Calculated properties

Compound & Symmetry & System & Method & Remark & Result \\
\hline
O in place of N at the 180° domain wall on (11-20) in wurtzite GaN & - & the armchair inversion boundary, charge +1, one defect per 114 Å² of wall & r²SCAN on r²SCAN+rVV10 geometries & not checked against measurements; uncorrected for its images' field, which can attract the wall & domain-wall binding energy of the defect (positive = bound) 0.165 eV; absolute energy difference between the two domains 0.000 eV \\
combined attack of HF and H3O⁺ on an YF2(H2O)-OY(OH)2(H2O) cluster representing Y2O3 with Y–O bond rupture in aqueous medium & - & 1 M pre-complexed etchant, +3 explicit H2O, new metal-ligand bond forms first & ωB97M-V/C-PCM//B3LYP-D4 & this method missed its lab check; includes the metal's uptake of water; the metal may hold too few waters; forms with a further bridge, which can be much lower, were left out & ΔG(separated reactants → reactant complex) at 25 °C -248.9 kJ mol⁻¹; Gibbs free energy of the first transition state (Y-F bond formation) relative to the separated reactants at 25 °C -227.2 kJ mol⁻¹; ΔG‡(TS2) with respect to the separated reactants for Y–O bond scission at 25 °C -250.7 kJ mol⁻¹; Gibbs energy ΔG of the post-reactive complex relative to the reactants at infinite separation (25 °C) -274.2 kJ mol⁻¹ \\
Ti at the coincidence interface of Rh(111) with two sheets of graphene & - & solute coverage of one atom per 0.81 nm², surface unit cells matched 13:16, relative rotation 13.9°, -1.6% and -1.6% strain on graphene & rev-vdW-DF2 & the same calculation in r2SCAN missed its lab check; an idealized interface, with no sites tried inside the graphene & Rice-Wang strengthening energy per solute atom (negative if embrittling) with the solute on the graphene fracture surface 6.57 eV \\
SiO2(101) (α-cristobalite, 4.9 single silanols/nm²) & - & band of the antisymmetric N-C stretch of CH3 bonded to N (mixed with the rock of CH3 bonded to N; 2 modes per cell) at the reacting site after the step O-SiMe3* + Sn(NMe2)4 → O-Sn(NMe2)3* + SiMe3(NMe2) (earlier: SiMe3(NMe2) binds at O-H and loses NMe2 as HNMe2), supercell cross-section 1.6 nm² & r²SCAN+rVV10 & the product may have lower forms & average bond length for the stretching mode 1.458 Å; bond-projected interatomic force constant in Cartesian coordinates 20.2 eV/Å²; contribution of the assigned motion to the band 66 % \\
bare tetragonal SrTiO3(001), SrO-ended & - & ordered monolayer of the phosphonic acid C4H11O3P (R-PO(OH)2 → RPO3H* + H*, R = butyl, H* on a surface anion), 3.3 molecules per nm², 1 per cell & BEEF-vdW on rev-vdW-DF2 geometries & not checked against measurements; protons moved, so the layer isn't quite the equation's product & energy of reaction per attached molecule starting from the unfunctionalised substrate and the gas (negative if downhill) -2.66 eV \\
amorphous In-Ga-Zn oxide (In:Ga:Zn = 4:2:3) & - & O atom (neighbours Zn at 1.93 Å (which has 5 O), In at 2.06 Å (6 O), In at 2.07 Å (5 O)), defect-free, quenched sample 5, 1 eV broadening, energy scale calibrated to ZnO's measured peak & LAK with a full core hole on r²SCAN geometries & not checked against measurements; a learned potential made the glass & O K-edge absorption intensity at the top of peak 1 of 3 (as a cross section) 0.87 Mb; O K-edge absorption cross section at the 2nd of 3 peaks 0.89 Mb; O K-edge absorption cross section at the 3rd of 3 peaks 0.69 Mb \\
zinc-blende GaAs & F-43m & O on As's site next to Te on As's site, charge +1, spin 1/2, about C1 symmetry, nucleus: O with 3 Ga at 1.97 to 2.02 Å, part of the defect, 3.04 Å from the atom with the most spin & HSE06 hybrid DFT & this charge is never the stable one & ¹⁷O isotropic hyperfine coupling constant -147 MHz; ¹⁷O anisotropic HFCC A_aniso (A∥ = A_iso + 2A_aniso) -5.80 MHz; quadrupolar coupling constant χ of oxygen-17 7.09 MHz; EFG asymmetry parameter η 0.07; Voronoi spin population of the atom 0.085 electrons; atomic s spin population ρs (PAW sphere) 0.016 electrons \\
α-aluminum oxide & R-3c & Ag_Al, charge 0, spin 1, about C3 symmetry, nucleus: O with 4 Al at 1.85 to 1.97 Å, 4.73 Å from the atom with the most spin, mean of 3 alike & HSE06 hybrid DFT & - & ¹⁷O isotropic hyperfine coupling constant -1.55 MHz; ¹⁷O anisotropic HFCC A_aniso (A∥ = A_iso + 2A_aniso) -1.03 MHz; quadrupolar coupling constant χ of oxygen-17 2.51 MHz; EFG asymmetry parameter η 0.49; Voronoi spin population of the atom 0.011 electrons; atomic p spin population ρp (PAW sphere) 0.009 electrons \\
Co_5 cluster on the clean α-MoO3(010) surface & - & minimum-energy configuration found, non-reacted with the surface & r²SCAN+rVV10 & this method missed its lab check; an atom lies within the surface; may include a change of the surface itself; includes the cost of raising sunken adatoms to the surface; the flat form isn't level & ΔE for detaching one adatom to infinite separation on the surface -0.76 eV \\
Si–N bond cleavage in water of the SiON model cluster Si(OSiH3)(NH2)2–NHSiH3 by F⁻ accompanied by NH4⁺ & - & associative reaction path, 1 M etchant as a preformed complex, 3 added explicit waters & PBE0-D3(BJ)/SMD//B3LYP-D4 & this method missed its lab check & Gibbs energy ΔG of the post-reactive complex relative to the reactants at infinite separation (25 °C) -34.5 kJ mol⁻¹ \\
adsorbate-free Co(0001) & - & F atom (bonded to Hf; one of 2 alike) of intact adsorbed HfF4, adsorbate coverage of 1.19 per nm² & PBEsol ΔSCF on r²SCAN+rVV10 geometries & not checked against measurements & F 1s BE shift (after adding the work function of the surface without adsorbates, reference: F attached to Hf in HfF4 vapor) -3.00 eV \\
quicklime (CaO) & Fm-3m & cleavage along the (211) plane, both surfaces Ca–O terminated, initial interplanar distance 0.98 Å at the cleavage plane & r2SCAN meta-GGA & - & cleavage stress σ at an opening of 0.15 Å (unrelaxed) 12.5 GPa; cleavage stress σ at an opening of 0.3 Å (unrelaxed) 21.1 GPa; cleavage stress σ at an opening of 0.45 Å (unrelaxed) 26.4 GPa; cleavage stress σ at an opening of 0.6 Å (unrelaxed) 29.3 GPa; cleavage stress σ at an opening of 0.8 Å (unrelaxed) 30.6 GPa; cleavage stress σ at an opening of 1.05 Å (unrelaxed) 29.3 GPa \\
hafnium monocarbide (HfC) & Fm-3m & Ga diffusion via vacancies, on the Hf sublattice, in a pair with one Hf vacancy & RPBE on r²SCAN geometries & not checked against measurements; a lower resting form isn't counted; a lower path may be missing; activation energies built on it missed their lab check & activation energy for migration in three dimensions 4.29 eV; energy of the highest solute–vacancy exchange transition state above the lowest-energy solute–vacancy pair 2.10 eV \\
an extra Ti atom in amorphous Al3O3N & - & mean over cells' lowest sites & PBEsol on r²SCAN geometries & not checked against measurements; a learned potential made the glass; charge or spin leaves the guest in some cells & trap level Et − Ev (1+/0) 2.80 eV \\
m-zirconium dioxide & - & C_O-Ti_Zr, charge +4, at a 3-fold site of O, C1 symmetry, atom: the defect's C, with 2 O and 1 Ti as neighbours & r2SCAN meta-GGA & the structure may be metastable in r2SCAN & largest eigenvalue of the on-site force-constant matrix (all other atoms held fixed) 61.9 eV/Å²; on-site force constant along the intermediate principal axis (all other atoms fixed) 51.9 eV/Å²; lowest eigenvalue of the single-atom Hessian (all other atoms frozen) 10.2 eV/Å² \\
bare InP(110) & - & reacted InMe3 (split into C2H6In (on In and P) and CH3 (on P)), coverage 0.68 per nm² & r²SCAN on r²SCAN+rVV10 geometries & other products may be lower & E_vac(with adsorbate) − E_vac(without adsorbate) -0.23 eV \\
carbon (C) & Fd-3m & Sn_C-C_i, charge -1, Cs symmetry, local vibrational mode: the highest of 5 found about its light atoms, mainly a stretch of C-C & r2SCAN meta-GGA & the defect has a further local mode, which wasn't calculated & fractional contribution of the defect's carbon atom to the kinetic energy of the mode 0.53; modal kinetic energy fraction (one C at 1.32 Å from the defect C) 0.41; modal kinetic energy fraction (one C at 1.37 Å from the defect C) 0.05; angle between ⟨100⟩ and the displacement of the defect C atom 25 ° \\
cubic zinc(II) selenide & - & vacancy on the Se sublattice, charge state +2 & r²SCAN + T-matrix & not checked against measurements; the defect's scattering is probably a little low; a charged defect's resonance can depend on the cell's size; a lower structure may have been missed; this charge state may not be the stable one & ν_res, lowest resonant scattering frequency of phonons, sharp or broad, from phase shifts 2.9 THz \\
hydroxylated (-111) facet of m-HfO2 bearing 2.3 terminal and 2.3 bridging OH groups plus 2.3 adsorbed H2O per nm² & - & surface Hf atom (bonded to 6 O, and to O of the adsorbate; 1.9 Å below the adsorbate-free surface's top heavy atom) beside the adsorbed product of the step O-H* + Ti(OiPr)4 → O-Ti(OiPr)3* + iPrOH, adsorbate coverage of 0.76 per nm² & PBEsol ΔSCF on r²SCAN+rVV10 geometries & its lab check passed, but had no case like this; the product may have lower forms; less sure for a transition metal in a compound & Hf 4f7/2 core-level shift with respect to the substrate line 0.06 eV \\
crystalline Si3Ge (P-4m2) with 3.8×10²⁰ cm⁻³ of Pb impurities at 1.04% Si-site occupancy & - & ordered alloy, neutral dopants (periodic supercell), site neighbored by 2 Si and 2 Ge, pristine r2SCAN lattice, site symmetry mm2, spin-orbit coupling excluded & LAK on r²SCAN geometries & not checked against measurements; another form is close in energy, and other methods may prefer it & electron–dopant coupling strength (RMS matrix element × cell volume, Δk = 0.57 Å⁻¹, 0.21 eV from the CB edge) 39 eV Å³ \\
amorphous mixed oxide of indium, gallium and zinc in the atomic proportions 5:1:3 & - & O atom (bonded to 3 In and 1 Zn; 2.94 Å from the defect) at an O vacancy holding one H (charge +1; as H on metal; the missing O was bonded to 2 In and 2 Zn; nearest metals Zn at 1.8 Å, In at 2.2 Å, In at 2.2 Å, Zn at 2.9 Å and Zn at 3.5 Å) & HSE06 on r²SCAN geometries & such values missed their lab check; a learned potential made the glass & ¹⁷O quadrupolar coupling constant C_Q 2.82 MHz \\
zinc-blende GaP & F-43m & Cd on Ga's site next to interstitial H, charge -1, spin 1/2, about C3v symmetry, nucleus: Ga with 4 P at 2.36 to 2.37 Å, 2.97 Å from the atom with the most spin, mean of 3 alike & r²SCAN on HSE06 geometries & this charge is never the stable one; the isotropic part lacks core polarization; in a test radical the isotropic part was over 25% off the all-electron value & isotropic hyperfine parameter a(⁶⁹Ga) 35.8 MHz; dipolar hyperfine coupling T(⁶⁹Ga) (A∥ = A_iso + 2T) 0.32 MHz \\
Ta2AlC & P63/mmc & interstitial Os & optB86b-vdW on r²SCAN geometries & not checked against measurements & solution energy of Os relative to bulk Os 1.69 eV \\
reaction Ti(N(CH3)2)3Cp(g) + 2 SiH3CH3(g) → TiSi2(s) + 3 CH3NCH2(g) + 7/3 CH3CCH(g) + 16/3 H2(g) & - & - & CCSD(T) with measured sublimation enthalpies and rev-vdW-DF2's formation energy of the solid & - & ΔrH(298 K) 7.61 eV \\
amorphous mixed oxide of indium, gallium and zinc in the atomic proportions 2:3:1 & - & O atom (bonded to 1 In and 2 Ga; 2.85 Å from the defect) at interstitial H (charge +1; as a hydroxyl; nearest metals Ga at 2.4 Å, Ga at 2.5 Å, Ga at 2.9 Å, Ga at 2.9 Å and In at 3.4 Å) & r2SCAN meta-GGA & not checked against measurements; a learned potential made the glass; without the cell's charged background, about 0.2 eV higher per unit of positive charge; with the core hole its sign may differ & initial-state O 1s core-level binding energy shift relative to the O average in the defect-free film 0.20 eV; initial-state O 1s core-level binding energy shift relative to the same atom in the defect-free structure -0.18 eV \\
HBr on GaN(10-10) with every top Ga capped by one OH and every top N capped by one H & - & coverage 1.01 per nm², reacted: split into Br (unbound) and H (on O), 1 Br-H bond opened & RPBE-D3//r²SCAN+rVV10 & not checked against measurements; other products may be lower & reactive chemisorption energy, gas-phase reference (negative = exothermic) -0.89 eV \\
reaction ZrCp2Cl2* → Zr(cyclo[CCHCHCHCH])CpCl2* + H* on Si-terminated ZrSi2(021) (axes c < a < b) & - & - & RPBE//rev-vdW-DF2 & the barrier may be far too high, as the path may not begin at the reactant's lowest pose; the reactant is unbound in this method, so this means little & barrier height from the adsorbed reactant to the transition state 1.25 eV \\
Ru-for-Co substitution at the Si-terminated CoSi2(111) ∥ 2L graphene CSL interface & - & solute coverage of one atom per 1.10 nm², surface unit cells matched 3:7, relative rotation 10.9°, 0.1% and 0.1% strain on graphene & r²SCAN+rVV10 & not checked against measurements; an idealized interface, with no sites tried inside the graphene & segregation energy at the most stable site, relative to a substitutional site in bulk CoSi2 (negative = favorable segregation) -0.50 eV \\
A-type lanthana & - & C_O, net magnetization 0 μB (q = +4), 1 μB (q = +3), metastable geometry for q = +3 & r2SCAN meta-GGA & it has rearranged away from the named sites; one charge is never the lowest (negative U); this method missed its lab check & trap level Et − Ev (4+/3+) 2.69 eV; trap depth Ec − Et (4+/3+) 1.54 eV \\
periclase (magnesia) & - & Ti_Mg-V_Mg, charge +2, spin 1, about C2v symmetry, nucleus: Mg with 6 O at 2.00 to 2.24 Å, 2.24 Å from the atom with the most spin, mean of 2 alike & HSE06 hybrid DFT & HSE06, which gave the structure, may spread the hole too far; the isotropic part lacks core polarization & isotropic part of the ²⁵Mg hyperfine tensor 2.83 MHz; b(²⁵Mg) = (A∥ − a)/2 -0.38 MHz \\
the gas-phase dissociative ionization e⁻ + Ti(NH2)(NMe2)2 → Ti(NH2)(NMe2) + NMe2⁺ (rearranged) + 2 e⁻ & - & - & ωB97M-V//ωB97X-D3(BJ) & not checked against measurements; a structure keeps a stray imaginary mode & minimum energy thermochemically required for the reaction at 0 K 9.29 eV \\
reaction Ru(CH2CHCHCH2)(PhEt)* → Ru(CH2CHCHCH)(PhEt)* + H* on Ru(0001) precovered with 7.5 NH per nm² & - & 1.59 nm² cell, PhEt: ethylbenzene & rev-vdW-DF2 & this method missed its lab check on clean surfaces' barriers; an adsorbate's ring lies on the surface, and has nearly left its metal; the layer has a lower arrangement that the search missed; the barrier may be far too high, as the path may not begin at the reactant's lowest pose & barrier height from the adsorbed reactant to the transition state 1.17 eV \\